Calculated properties

formula & space group & system & experiment & functional & result \\
\hline
Ge₂Al₂S₅ & - & nanosheet & - & GGA-PBE & lattice parameter a 3.632 angstrom; mean NN distance 2.524 angstrom; thickness t measured between outermost atomic centres 12.02 angstrom \\
Ta₃Nb₂C₅ & #12 & - & - & WC & enthalpy of formation -0.71 eV atom⁻¹ \\
L10 CoPd & - & under biaxial strain of +2% in the (001) plane & unstrained CoPd (phase not stated): ordered moment 1.97 μB (for Co, neutron diffraction) & r²SCAN & mean density of states in a window of roughly ±0.2 eV centred on EF 1.231 states/eV per atom; ⟨vF⟩ 3.035 10⁵ m/s; electron spin polarization in an energy window around EF -80.74 %; largest atomic spin magnetic moment 2.173 Bohr magnetons \\
SnGeSe2 & Pmc21 & -1% uniaxial strain along [100] & - & GGA-PBE & electron band mass 0.26 mₑ \\
arsenic triiodide & #148 & - & - & rev-vdW-DF2 & electron band mass 0.46 mₑ \\
Ga₂Al₃As₄P & #160 & - & - & SevenNet-0 (machine-learned potential) & bulk elastic modulus 67 GPa \\
Fe₃CoPt₃Ni₅ & #25 & under biaxial strain of -2.25% in the (001) plane & - & GGA-PBE & net magnetization 1.25 μ_B/atom \\
Pb₂CGe & #156 & - & - & LAK & volume 27.0 Å³/atom \\